Crystal; System; Theory; Remark; Zr 3d5/2 binding energy (referenced to the vacuum level of the adsorbate-free surface, calibrated to one measured line) [eV]
ZrO₂(1̄11) (monoclinic, hydroxylated, bridging OH at 4.5 nm⁻²); "surface Zr atom (bonded to 7 O, and to O of the adsorbate; 1.7 Å below the adsorbate-free surface's top heavy atom) beside intact adsorbed Si(OEt)4, adsorbed at an areal density of 0.75/nm²"; r2SCAN ΔSCF on r2SCAN+rVV10 geometries; "its lab check passed, but had no case like this; its calibration, in a metal, may not carry over; a bond of the surface opens; less sure for a transition metal in a compound"; 186.40